tetragonal VCrMn$_2$ (P4/mmm, tetragonal) by DFT-r2SCAN → elastic constant (C11) 204 GPa, elastic constant (C12) 39.0 GPa, elastic constant (C13) 41.3 GPa, elastic constant (C33) 209 GPa, elastic constant (C44) 88.1 GPa, elastic constant (C66) 84.5 GPa
BaCaAg (I4mm) by DFT-r2SCAN → field gradient Vzz (Ba) -6.07 ×10²¹ V/m², field gradient's asymmetry (Ba) 0.00, quadrupole coupling size (Ba) 34.6 MHz, highest NQR line (Ba) 17.3 MHz, field gradient Vzz (Ca) 1.08 ×10²¹ V/m², field gradient's asymmetry (Ca) 0.00
ZrMo2O8 (P-3m1) by r2SCAN shifted to the HSE06 gap → refractive index at 589 nm (across c) 2.01, refractive index at 589 nm (along c) 2.07
tetragonal Ti$_3$PdN (I4/mcm, tetragonal) by DFT-r2SCAN → mean Bader basin volume (Ti) 10.2 Å³, mean Bader basin volume (Pd) 26.3 Å³, mean Bader basin volume (N) 11.4 Å³